Calculated properties

Within DFT-LDA, an NbOI2-type monolayer of NbOCl2 (at +4% strain along the metal-oxygen chain axis with the other axis held, relaxed from a polar start) (remark: not checked against measurements) is found to have a lattice constant along the metal-oxygen chain axis of 3.974 Å, a lattice constant along the halogen-bridged axis of 6.590 Å, a vertical distance between the topmost and bottommost atoms of 3.82 Å, a metal dimerization (long minus short metal-metal distance across the halogen bridges) of 0.766 Å, a 2D in-plane polarization Pin of 219 pC/m and an effective charge from the dipole moment per metal atom divided by its polar displacement of 9.0 e.
NbOI2-type monolayer NbOI2 (biaxial strain ε = -2%, relaxation started from a polar configuration) was studied in DFT-LDA (remark: not checked against measurements; it has no polar well), where its lattice constant along the metal-oxygen chain axis equals 3.757 Å, its lattice constant along the halogen-bridged axis equals 7.254 Å, its vertical distance between the topmost and bottommost atoms equals 4.57 Å, its metal dimerization (long minus short metal-metal distance across the halogen bridges) equals 1.192 Å, its 2D stress along the metal-oxygen chain axis (positive if tensile) equals -5.57 N/m and its 2D stress along the halogen-bridged axis (positive if tensile) equals -1.54 N/m.